Calculated properties

DFT-LDA gives Zn2CdSe3 in P3m1 a lattice constant a of 4.036 Å, a lattice constant c of 9.989 Å, a density of 5.658 g/cm³ and a mean distance to the nearest neighbour of 2.443 Å.

HSE06@PBE predicts that PtZrS4 in C2/m ((100) biaxial strain, ε = +0.75%) has a calculated smallest direct gap of 1.566 eV.

DFT (PBEsol) predicts that SrNdV2O5 in P4/mmm (remark: doubtful: the cells may be in different spin or electronic states, so their differences needn't come from the stated change) has a density of states within about 0.2 eV of the Fermi level of 1.097 states/eV per atom and a spin polarisation near the Fermi level of 54.78 %.

mBJ predicts that In4Te5O in Cm (remark: doubtful) has a hole mass (harmonic mean over directions) of 1.058 m_e.

PET-OMat-S (machine-learned potential) predicts that Ta3Ge2Si4 in C2 has a lowest optical phonon at the zone centre (negative if imaginary) of 99.09 cm⁻¹.

GFN1-xTB (tight binding) predicts that Al6PAs5 in Pm has a lowest optical phonon at the zone centre (negative if imaginary) of 44.56 cm⁻¹.

DFT (PBE) gives layered perovskite SRO214 in I4/mmm ((001) biaxial strain, ε = +0.8%) a strain normal to the (001) plane of -0.570 %.

rigid-ion Morse (force field) predicts that ZnMgO2 in P3m1 ((0001) biaxial strain, ε = +1%) has a volume of 11.9 Å³/atom.